Relaxed structures from a DFT study of interstitial O at the threading mixed (a+c) dislocation in GaN (P63mc)

They can include metastable forms and reference structures, such as a clean host or a free molecule. Learned potentials proposed many of the starting structures, and made any amorphous part.

The defect in the dipole's cell (Ga336N336O), relaxed in r2SCAN:
673
Lattice="19.2073 -19.3712 2.4399 18.9034 19.3712 -3.2153 0 0 10.3674" pbc="T T T"
N 16.961 12 -1.858
N 21.713 9.213 -1.773
N 20.179 11.983 -1.75
N 23.344 11.992 -1.788
N 15.585 14.853 -1.774
Ga 13.675 10.177 -1.57
N 18.781 14.767 -1.642
N 21.948 14.76 -1.627
Ga 28.041 7.443 -1.504
Ga 26.452 10.159 -1.369
N 20.659 17.539 -1.415
N 17.499 17.587 -1.407
Ga 16.895 10.123 -1.276
Ga 15.355 12.963 -1.304
Ga 24.914 7.421 -1.199
Ga 23.303 10.156 -1.176
Ga 24.945 12.913 -1.181
Ga 26.62 4.711 -1.123
Ga 18.547 7.353 -1.142
Ga 21.758 7.387 -1.084
Ga 20.119 10.132 -1.145
Ga 18.589 12.899 -1.116
Ga 21.785 12.906 -1.082
Ga 17.242 15.71 -0.965
Ga 20.334 4.614 -0.914
Ga 23.51 4.645 -0.937
Ga 20.399 15.676 -0.922
Ga 28.592 2.077 -0.787
Ga 25.455 1.909 -0.695
Ga 19.122 18.463 -0.689
Ga 35.342 0.976 -0.604
Ga 32.202 1.254 -0.591
Ga 19.137 1.826 -0.626
Ga 22.297 1.866 -0.634
Ga 30.317 -0.543 -0.466
N 32.566 4.778 -0.364
Ga 24.201 -0.888 -0.331
Ga 27.337 -0.809 -0.345
N 7.083 4.642 -0.284
Ga 12.851 0.542 -0.128
Ga 34.169 3.782 -0.1
N 10.355 4.581 -0.119
N 8.86 7.398 -0.076
Ga 9.887 0.844 0.03
Ga 6.741 0.914 0.042
Ga 3.579 0.922 0.06
N 10.517 10.214 0.071
Ga 29.276 -3.535 0.173
N 12.118 7.334 0.206
Ga 16.782 -3.799 0.314
Ga 5.449 3.697 0.264
Ga 8.658 3.668 0.328
N 29.556 4.791 0.275
N 13.714 4.417 0.395
Ga 7.209 6.471 0.446
N 27.98 7.466 0.436
N 13.722 10.194 0.404
O 31.753 -3.52 0.607
Ga 11.928 3.581 0.552
Ga 10.428 6.42 0.629
N 15.328 7.293 0.584
N 26.407 10.181 0.575
Ga 31.223 -6.353 0.678
N 12.2 -4.775 0.725
Ga 31.191 4.069 0.728
N 24.892 7.415 0.747
N 16.92 10.128 0.69
N 15.39 12.984 0.664
Ga 15.392 -6.589 0.832
N 26.595 4.686 0.819
N 18.565 7.334 0.821
Ga 12.079 9.217 0.846
N 20.119 10.135 0.812
N 23.281 10.166 0.774
N 18.584 12.921 0.844
N 24.9 12.945 0.768
N 10.641 -7.441 0.885
N 17.128 4.51 0.924
Ga 29.606 6.598 0.889
N 21.761 7.374 0.87
N 21.758 12.929 0.872
N 20.362 4.583 1.046
N 23.523 4.621 1.014
Ga 13.672 6.297 1.008
N 17.18 15.737 0.994
N 20.352 15.709 1.034
Ga 13.84 -9.273 1.074
N 33.595 -1.552 1.071
Ga 28.018 9.269 1.063
Ga 13.704 12.069 1.052
N 7.553 -7.391 1.238
Ga 13.841 -4.065 1.185
N 28.647 2.004 1.163
Ga 15.276 9.183 1.182
Ga 12.273 -6.587 1.335
N 9.23 -4.668 1.268
N 32.241 1.349 1.345
N 16.011 1.639 1.35
N 19.165 1.782 1.333
N 22.329 1.834 1.323
N 25.492 1.873 1.263
Ga 26.502 6.529 1.317
Ga 24.881 9.247 1.344
N 19.072 18.502 1.264
Ga 33.433 -3.411 1.435
N 35.39 1.075 1.354
Ga 28.195 3.831 1.412
Ga 16.95 6.405 1.401
Ga 18.512 9.201 1.405
Ga 16.944 11.983 1.357
Ga 23.347 11.99 1.445
Ga 10.691 -9.244 1.502
N 6.172 -4.61 1.499
N 30.307 -0.526 1.455
Ga 20.189 6.452 1.548
Ga 23.371 6.478 1.521
Ga 21.719 9.224 1.458
Ga 20.167 11.976 1.476
Ga 15.515 14.8 1.466
N 11.206 -1.986 1.562
N 24.231 -0.924 1.623
N 27.364 -0.85 1.602
Ga 15.61 3.512 1.587
Ga 18.74 14.747 1.587
Ga 21.924 14.746 1.604
N 8.068 -1.85 1.685
N 14.762 -1.363 1.702
N 17.897 -1.056 1.719
N 21.072 -0.964 1.656
Ga 18.81 3.655 1.743
Ga 25.136 3.731 1.683
Ga 9.165 -6.506 1.781
Ga 10.833 -3.823 1.849
N 4.913 -1.831 1.766
Ga 35.217 -0.791 1.793
N 12.834 0.571 1.801
Ga 21.996 3.698 1.768
N 34.144 3.875 1.834
Ga 17.464 17.547 1.819
Ga 20.627 17.517 1.814
N 23.005 -3.711 1.931
Ga 32.132 -0.582 1.911
N 19.858 -3.75 2.013
N 26.191 -3.672 1.958
N 3.608 0.946 2.014
N 6.767 0.942 1.996
N 9.903 0.884 1.981
Ga 23.966 0.95 2.041
Ga 27.152 1.033 1.986
Ga 30.358 1.458 2.036
N 23.073 -14.724 2.126
Ga 7.775 -3.709 2.137
N 29.403 -3.544 2.105
Ga 17.668 0.831 2.101
Ga 20.803 0.911 2.074
Ga 33.856 2.022 2.15
N 19.904 -14.72 2.2
N 24.825 -11.971 2.245
N 21.61 -6.489 2.179
N 24.799 -6.462 2.151
Ga 14.655 0.579 2.247
N 5.475 3.722 2.222
N 21.628 -11.981 2.27
N 23.261 -9.228 2.251
N 26.478 -9.202 2.301
N 28.036 -6.4 2.286
N 16.761 -3.883 2.25
Ga 4.649 -3.691 2.261
Ga 29.045 -1.667 2.341
N 8.69 3.702 2.29
N 16.783 -14.658 2.398
N 18.472 -11.97 2.437
N 20.086 -9.249 2.356
N 18.464 -6.539 2.368
Ga 19.547 -1.883 2.434
Ga 22.706 -1.839 2.374
Ga 25.87 -1.79 2.362
Ga 12.881 -1.4 2.404
Ga 9.713 -1.001 2.385
N 7.231 6.488 2.406
Ga 19.619 -18.446 2.543
Ga 16.387 -2.035 2.53
Ga 3.37 -0.919 2.499
Ga 6.534 -0.928 2.455
N 11.964 3.601 2.511
N 31.067 3.763 2.545
N 16.931 -9.258 2.62
N 31.345 -6.272 2.646
Ga 24.636 -4.586 2.648
N 10.465 6.435 2.595
Ga 21.481 -15.682 2.732
Ga 21.472 -4.624 2.68
Ga 11.568 1.704 2.712
Ga 8.393 1.821 2.724
Ga 2.062 1.853 2.745
Ga 5.224 1.853 2.715
N 15.332 -11.939 2.76
Ga 23.224 -7.374 2.831
N 15.334 -6.561 2.771
Ga 27.879 -4.495 2.759
N 29.543 6.537 2.828
N 12.117 9.205 2.818
Ga 18.341 -15.673 2.852
Ga 20.061 -12.918 2.946
Ga 23.222 -12.908 2.851
Ga 21.69 -10.155 2.934
Ga 24.867 -10.128 2.9
Ga 20.079 -7.412 2.945
Ga 26.426 -7.33 2.875
Ga 18.377 -4.685 2.853
Ga 7.103 4.615 2.938
Ga 32.672 4.688 2.885
Ga 28.079 -10.109 3.017
N 13.782 -9.242 3.014
N 13.723 -3.779 3.002
N 13.735 6.305 2.986
N 27.968 9.24 3.004
N 13.722 12.078 3.024
Ga 18.547 -10.164 3.12
Ga 29.666 -7.258 3.1
Ga 10.362 4.537 3.094
Ga 8.847 7.379 3.14
Ga 16.937 -12.886 3.187
N 12.201 -11.899 3.207
Ga 16.961 -7.442 3.234
N 15.306 9.18 3.154
N 12.211 -6.529 3.274
Ga 15.312 -4.723 3.327
Ga 31.415 -4.407 3.302
N 33.21 -3.499 3.326
N 26.447 6.483 3.261
N 24.852 9.229 3.291
Ga 10.479 10.191 3.28
N 16.962 11.999 3.325
N 10.634 -9.21 3.443
N 28.098 3.737 3.352
N 16.977 6.385 3.367
Ga 12.079 7.306 3.416
N 18.526 9.198 3.366
N 21.713 9.214 3.411
N 20.178 11.984 3.434
N 23.343 11.993 3.396
N 15.535 14.841 3.425
Ga 15.409 -10.146 3.451
N 15.539 3.525 3.522
Ga 29.698 4.742 3.52
N 20.179 6.428 3.505
N 23.337 6.446 3.471
N 18.759 14.768 3.547
Ga 13.828 -12.807 3.604
N 25.07 3.676 3.63
Ga 13.755 4.425 3.633
Ga 13.674 10.176 3.616
N 21.94 14.761 3.558
Ga 13.836 -7.448 3.671
N 9.105 -6.464 3.725
N 35.15 -0.791 3.742
N 18.766 3.624 3.701
N 21.945 3.655 3.722
Ga 28.041 7.445 3.68
N 10.736 -3.738 3.785
N 32.104 -0.572 3.849
Ga 15.294 7.298 3.795
Ga 26.451 10.16 3.815
N 20.65 17.538 3.77
N 17.479 17.577 3.777
Ga 12.263 -10.111 3.874
N 27.089 0.97 3.947
Ga 16.896 10.121 3.908
Ga 15.347 12.945 3.882
Ga 12.349 -4.73 3.971
N 20.75 0.862 4.028
N 23.905 0.896 3.997
N 30.298 1.347 3.978
Ga 18.547 7.353 4.042
Ga 24.914 7.421 3.985
Ga 20.119 10.132 4.039
Ga 23.303 10.156 4.008
Ga 24.944 12.914 4.003
Ga 10.707 -7.42 4.13
N 7.708 -3.658 4.082
N 17.62 0.791 4.051
N 33.851 2.093 4.1
Ga 17.082 4.56 4.138
Ga 26.621 4.711 4.061
Ga 21.759 7.387 4.1
Ga 18.585 12.898 4.069
Ga 21.784 12.906 4.103
N 4.594 -3.651 4.212
N 14.618 0.551 4.18
Ga 23.511 4.645 4.247
Ga 17.203 15.705 4.224
N 22.657 -1.89 4.328
N 25.827 -1.846 4.319
N 28.981 -1.762 4.304
Ga 33.506 -1.705 4.272
N 12.826 -1.324 4.34
N 9.653 -0.949 4.345
Ga 20.335 4.614 4.27
Ga 20.386 15.675 4.263
N 19.498 -1.937 4.388
N 6.475 -0.881 4.41
Ga 28.596 2.081 4.396
N 19.649 -18.41 4.499
Ga 7.579 -7.389 4.479
Ga 9.259 -4.693 4.512
N 16.386 -2.113 4.481
N 3.317 -0.878 4.453
Ga 22.3 1.865 4.549
Ga 25.46 1.908 4.489
Ga 19.107 18.457 4.495
N 21.426 -4.665 4.631
N 24.616 -4.622 4.607
Ga 35.357 0.99 4.587
Ga 32.211 1.26 4.589
Ga 15.987 1.716 4.572
Ga 19.139 1.825 4.558
N 21.501 -15.656 4.685
Ga 6.164 -4.624 4.736
N 27.881 -4.552 4.731
Ga 30.327 -0.525 4.706
N 11.505 1.788 4.67
N 2.012 1.893 4.698
N 5.179 1.893 4.67
N 8.353 1.869 4.681
N 18.353 -15.626 4.8
N 23.231 -12.89 4.805
N 23.204 -7.39 4.785
N 26.429 -7.348 4.837
N 18.302 -4.742 4.798
Ga 11.153 -2.072 4.796
Ga 27.361 -0.817 4.837
N 32.57 4.783 4.822
N 20.056 -12.897 4.895
N 21.676 -10.151 4.884
N 24.872 -10.125 4.857
N 20.034 -7.431 4.892
Ga 8.036 -1.883 4.912
Ga 14.734 -1.282 4.94
Ga 17.879 -0.995 4.941
Ga 21.052 -0.925 4.883
Ga 24.213 -0.89 4.852
N 7.083 4.641 4.9
N 28.1 -10.116 4.981
Ga 4.883 -1.853 4.995
N 16.909 -12.859 5.128
N 18.512 -10.162 5.064
N 29.697 -7.299 5.067
Ga 12.852 0.542 5.055
Ga 34.172 3.787 5.083
N 10.356 4.579 5.065
N 8.857 7.393 5.107
N 16.894 -7.472 5.176
N 31.243 -4.414 5.229
Ga 19.849 -3.71 5.246
Ga 22.991 -3.677 5.158
Ga 26.186 -3.633 5.179
Ga 9.888 0.843 5.214
Ga 3.582 0.922 5.244
Ga 6.742 0.914 5.225
Ga 18.119 -17.483 5.265
N 15.196 -4.813 5.264
N 10.511 10.197 5.252
Ga 19.962 -14.748 5.436
Ga 23.111 -14.749 5.355
N 15.354 -10.161 5.392
Ga 21.612 -6.462 5.411
Ga 24.786 -6.433 5.377
Ga 29.462 -3.562 5.362
Ga 5.449 3.697 5.448
N 12.117 7.33 5.39
N 13.761 -12.842 5.544
Ga 21.66 -11.989 5.503
Ga 24.836 -11.978 5.471
Ga 23.268 -9.216 5.481
Ga 26.465 -9.194 5.522
Ga 28.005 -6.383 5.501
Ga 16.785 -3.799 5.497
Ga 8.658 3.667 5.511
N 29.553 4.794 5.459
Ga 16.861 -14.703 5.639
Ga 20.114 -9.239 5.593
N 13.761 -7.482 5.611
Ga 18.488 -6.51 5.609
N 13.716 4.416 5.579
Ga 7.208 6.468 5.63
N 27.98 7.467 5.62
N 13.717 10.193 5.59
Ga 18.525 -11.985 5.676
Ga 11.929 3.58 5.736
N 12.2 -10.139 5.813
Ga 31.254 -6.296 5.847
Ga 10.428 6.417 5.812
N 15.327 7.293 5.768
N 26.406 10.181 5.759
N 15.375 12.975 5.849
Ga 16.98 -9.267 5.862
N 12.2 -4.774 5.909
Ga 31.19 4.078 5.907
N 24.892 7.415 5.931
N 16.918 10.129 5.874
Ga 15.399 -11.972 6.001
Ga 15.393 -6.588 6.015
N 26.596 4.684 6.003
N 18.565 7.334 6.005
Ga 12.077 9.212 6.029
N 20.117 10.136 5.996
N 23.28 10.166 5.958
N 18.577 12.92 6.028
N 24.898 12.946 5.952
N 10.641 -7.44 6.069
N 17.128 4.51 6.108
Ga 29.605 6.6 6.074
N 21.761 7.375 6.054
N 21.756 12.929 6.056
N 33.518 -1.637 6.231
N 20.362 4.583 6.23
N 23.524 4.62 6.198
Ga 13.672 6.296 6.191
Ga 28.018 9.27 6.247
Ga 13.679 12.076 6.23
N 17.143 15.731 6.176
N 20.339 15.708 6.217
Ga 13.84 -9.271 6.258
N 28.65 1.999 6.347
Ga 12.27 -11.935 6.45
N 7.552 -7.39 6.422
Ga 13.842 -4.064 6.368
N 25.496 1.869 6.448
Ga 15.273 9.185 6.364
N 19.057 18.497 6.447
Ga 12.273 -6.586 6.518
N 9.229 -4.668 6.452
Ga 33.244 -3.503 6.515
N 35.372 1.037 6.544
N 32.244 1.329 6.531
N 16.011 1.639 6.534
N 19.166 1.782 6.517
N 22.331 1.833 6.507
Ga 26.502 6.528 6.501
Ga 24.88 9.247 6.528
Ga 16.935 11.985 6.542
N 30.309 -0.548 6.633
Ga 28.195 3.828 6.597
Ga 16.95 6.406 6.584
Ga 18.51 9.202 6.588
Ga 21.718 9.225 6.641
Ga 23.345 11.991 6.629
Ga 15.447 14.804 6.619
Ga 10.69 -9.243 6.685
N 6.169 -4.609 6.683
N 11.205 -1.986 6.746
Ga 20.189 6.452 6.732
Ga 23.372 6.477 6.704
Ga 20.163 11.977 6.66
N 21.074 -0.964 6.84
N 24.236 -0.926 6.807
N 27.373 -0.863 6.789
Ga 15.608 3.512 6.769
Ga 18.719 14.748 6.765
Ga 21.916 14.747 6.787
N 8.067 -1.85 6.869
N 14.763 -1.363 6.886
N 17.899 -1.056 6.903
Ga 18.81 3.655 6.926
Ga 25.137 3.729 6.866
Ga 9.165 -6.506 6.965
Ga 10.832 -3.823 7.033
N 4.91 -1.831 6.95
Ga 35.173 -0.842 6.974
N 12.834 0.571 6.985
Ga 21.997 3.698 6.951
N 34.144 3.865 7.017
Ga 17.442 17.543 7
Ga 20.618 17.517 6.996
N 23.013 -3.711 7.113
N 26.213 -3.675 7.139
Ga 32.125 -0.585 7.105
N 18.065 -17.446 7.219
N 19.861 -3.749 7.196
N 3.605 0.945 7.199
N 6.766 0.941 7.18
N 9.903 0.884 7.165
Ga 23.967 0.949 7.224
Ga 27.156 1.027 7.168
Ga 30.362 1.464 7.223
N 23.075 -14.724 7.309
N 24.801 -6.462 7.335
Ga 7.774 -3.708 7.321
N 29.489 -3.581 7.332
Ga 17.669 0.831 7.285
Ga 20.803 0.911 7.258
Ga 33.854 2.013 7.334
N 19.907 -14.717 7.385
N 24.825 -11.971 7.428
N 23.261 -9.227 7.434
N 21.611 -6.488 7.362
N 16.763 -3.882 7.434
Ga 4.645 -3.691 7.445
Ga 14.655 0.579 7.431
N 5.473 3.72 7.406
N 21.629 -11.98 7.453
N 20.087 -9.247 7.54
N 26.477 -9.205 7.484
N 28.037 -6.412 7.466
Ga 25.87 -1.792 7.546
Ga 29.045 -1.674 7.524
N 8.69 3.701 7.474
N 16.787 -14.654 7.583
N 18.473 -11.968 7.621
N 18.465 -6.539 7.552
Ga 19.548 -1.883 7.617
Ga 22.707 -1.839 7.557
Ga 12.881 -1.4 7.588
Ga 9.712 -1.001 7.569
Ga 6.532 -0.929 7.639
N 7.229 6.485 7.59
Ga 19.625 -18.444 7.728
Ga 16.388 -2.035 7.714
Ga 3.364 -0.921 7.684
N 11.964 3.601 7.695
N 31.066 3.751 7.721
N 16.932 -9.257 7.804
N 31.312 -6.31 7.82
Ga 24.642 -4.587 7.828
N 10.464 6.434 7.779
Ga 21.482 -15.681 7.916
N 15.333 -11.936 7.943
Ga 21.476 -4.623 7.862
Ga 27.875 -4.513 7.928
Ga 11.568 1.704 7.895
Ga 2.057 1.85 7.929
Ga 8.392 1.82 7.908
Ga 5.222 1.852 7.899
Ga 18.345 -15.668 8.037
Ga 23.222 -12.908 8.035
Ga 23.224 -7.374 8.014
N 15.334 -6.56 7.954
Ga 18.379 -4.684 8.037
N 29.544 6.532 8.012
N 12.113 9.206 8.003
Ga 20.063 -12.916 8.13
Ga 21.691 -10.154 8.118
Ga 24.866 -10.129 8.083
Ga 20.079 -7.411 8.129
Ga 26.423 -7.335 8.058
Ga 7.102 4.614 8.122
Ga 32.671 4.679 8.068
Ga 28.074 -10.118 8.199
N 13.783 -9.242 8.198
N 13.723 -3.778 8.185
N 13.734 6.305 8.17
N 27.969 9.238 8.188
N 13.714 12.088 8.209
Ga 18.547 -10.163 8.303
Ga 29.657 -7.286 8.275
Ga 31.221 -4.406 8.346
Ga 10.362 4.536 8.278
Ga 8.845 7.375 8.325
N 15.306 9.182 8.337
Ga 16.938 -12.884 8.371
N 12.201 -11.898 8.391
Ga 16.962 -7.441 8.417
N 33.073 -3.562 8.435
N 26.447 6.483 8.445
N 12.211 -6.528 8.458
Ga 15.313 -4.722 8.51
N 28.097 3.734 8.536
N 24.853 9.229 8.474
Ga 10.468 10.18 8.467
Ga 15.41 -10.144 8.635
N 10.634 -9.209 8.627
N 16.976 6.386 8.55
Ga 12.078 7.306 8.6
N 18.525 9.198 8.55
N 15.538 3.525 8.705
Ga 29.699 4.737 8.704
N 20.179 6.428 8.689
N 23.337 6.446 8.655
Ga 13.829 -12.803 8.789
N 25.069 3.676 8.813
Ga 13.755 4.425 8.816
Ga 13.836 -7.447 8.855
N 9.105 -6.464 8.908
N 35.108 -0.823 8.919
N 18.765 3.624 8.884
N 21.944 3.656 8.905
N 10.736 -3.738 8.969
N 32.087 -0.582 9.041
Ga 15.293 7.299 8.978
Ga 12.263 -10.11 9.057
N 27.081 0.97 9.128
Ga 12.349 -4.729 9.154
N 17.618 0.791 9.234
N 20.747 0.862 9.211
N 23.9 0.897 9.18
N 30.288 1.333 9.16
Ga 10.707 -7.419 9.313
N 7.706 -3.658 9.266
N 33.842 2.087 9.282
Ga 17.081 4.561 9.321
N 4.59 -3.651 9.396
N 14.617 0.552 9.364
N 22.648 -1.891 9.511
N 25.809 -1.847 9.501
N 28.951 -1.766 9.482
Ga 33.448 -1.747 9.482
N 12.825 -1.323 9.523
N 9.652 -0.949 9.528
N 19.493 -1.938 9.572
N 3.311 -0.879 9.637
N 6.473 -0.882 9.594
N 19.644 -18.416 9.683
Ga 7.578 -7.389 9.663
Ga 9.258 -4.692 9.696
N 16.384 -2.114 9.664
N 21.414 -4.667 9.813
N 24.583 -4.629 9.785
Ga 15.985 1.716 9.756
N 21.498 -15.659 9.869
Ga 6.161 -4.624 9.919
N 27.785 -4.576 9.885
N 11.504 1.789 9.853
N 2.007 1.89 9.882
N 5.177 1.893 9.853
N 8.352 1.869 9.864
N 18.347 -15.638 9.986
N 23.229 -12.893 9.989
N 24.867 -10.129 10.04
N 23.197 -7.394 9.968
N 26.415 -7.359 10.021
N 18.297 -4.743 9.981
Ga 11.153 -2.072 9.98
N 20.053 -12.901 10.079
N 21.673 -10.154 10.068
N 20.031 -7.433 10.076
Ga 8.034 -1.883 10.096
Ga 14.732 -1.282 10.123
Ga 17.876 -0.994 10.125
Ga 21.046 -0.925 10.067
N 18.51 -10.164 10.248
N 28.093 -10.123 10.165
Ga 4.88 -1.853 10.178
N 16.907 -12.863 10.312
N 29.671 -7.317 10.251
N 30.969 -4.535 10.274
Ga 22.973 -3.678 10.343
Ga 18.108 -17.5 10.448
N 16.892 -7.474 10.36
N 15.194 -4.814 10.447
Ga 19.842 -3.71 10.43
Ga 26.134 -3.637 10.366
Ga 23.109 -14.752 10.539
Ga 19.957 -14.754 10.619
N 15.352 -10.164 10.576
Ga 21.607 -6.464 10.595
Ga 24.775 -6.437 10.561
N 13.761 -12.848 10.728
Ga 21.658 -11.992 10.687
Ga 24.834 -11.981 10.655
Ga 23.265 -9.219 10.665
Ga 26.458 -9.201 10.707
Ga 27.982 -6.389 10.689
Ga 16.859 -14.708 10.823
Ga 20.112 -9.241 10.777
N 13.761 -7.483 10.795
Ga 18.485 -6.511 10.793
Ga 18.523 -11.988 10.86
N 12.2 -10.141 10.997
Ga 16.979 -9.269 11.046
Ga 15.398 -11.975 11.185
Ga 12.27 -11.938 11.634
N 18.054 -17.456 12.399
